Calculated properties

Compound	Space group	Case	Method	Remark	Computed E<sub>gap</sub> [eV]
LaTaGe	P4/nmm, tetragonal	-	r²SCAN+SOC	-	0.00
PbMgSnSe<sub>3</sub>	C2, monoclinic	-	DFT (r2SCAN)	-	0.59
Rh<sub>2</sub>Ni<sub>3</sub>	R-3m, rhombohedral	(10-11) surface plane, slab thickness = 4.5 Å	DFT-PBEsol	-	0.00
Cs<sub>4</sub>RuO<sub>4</sub>	C2/m, monoclinic	(010) surface plane, slab thickness = 6.6 Å	DFT-PBEsol	-	0.29
CaNiO<sub>3</sub>	I4/mcm, tetragonal	(100) surface plane, slab thickness = 5.0 Å	hybrid DFT (HSE06)	doubtful	0.59
Ti2Ni	I4/mcm	-	BEEF-vdW	-	0.00
Sb2OSSe	#12	-	HSE06+D3	-	1.63
La<sub>3</sub>GaSi	P2<sub>1</sub>/m, monoclinic	(010) surface plane, slab thickness = 9.7 Å	HSEsol	-	0.00
TiSn<sub>3</sub>S<sub>8</sub>	P2/m, monoclinic	sheet, 2 layers thick	DFT (LDA)	-	0.33
InSb<sub>2</sub>Se	P-1, triclinic	(010) surface plane, slab thickness = 14.0 Å	hybrid DFT (HSE06)	-	1.22
TaSi	Pnma, orthorhombic	-	HSE12s+SOC	-	0.00
CaAg2Ga	R-3m	(10-10) surface, 3.9 Å film	hybrid DFT (HSE06)	-	0.00
In3Ga2Sn2	C2/m	(100) surface, 10.2 Å film	PBEsol+D3(BJ)	-	0.00
TiCo2Al	Imm2	(100) surface, 4.6 Å film	PBEsol+SOC	-	0.00
ScAsS	P4/nmm	(100) surface, 5.5 Å film	hybrid DFT (HSE06)	-	0.00
Ti<sub>2</sub>TaGe<sub>2</sub>	P4/mbm, tetragonal	-	DFT (r2SCAN)	-	0.00
V<sub>4</sub>InAlC<sub>2</sub>	P-6m2, hexagonal	-	hybrid DFT (HSE06)	-	0.00
Cd<sub>2</sub>Sn<sub>2</sub>P<sub>3</sub>Sb	C2, monoclinic	-	hybrid DFT (HSE06)	-	0.77
La<sub>2</sub>Sc<sub>2</sub>Ge<sub>2</sub>N	I4/mmm, tetragonal	(100) surface plane, slab thickness = 10.9 Å	N12	-	0.00
SrCu<sub>2</sub>Sn	P6<sub>3</sub>/mmc, hexagonal	(10-10) surface plane, slab thickness = 7.6 Å	hybrid DFT (HSE06)	-	0.00
MgRuO<sub>4</sub>	-	(001) film, around 10 Å in thickness, indices relative to the ordered structure's axes, outermost O exchanged for Se	DFT-PBEsol	-	0.00
SrTe<sub>2</sub>	I4/mcm, tetragonal	-	DFT (r2SCAN)	-	0.56
V<sub>5</sub>Mo	C2/m, monoclinic	(010) surface plane, slab thickness = 8.5 Å	hybrid DFT (HSE06)	-	0.00
YGa3Al2	P-3m1	(10-10) surface, 7.8 Å film	HSE12	-	0.00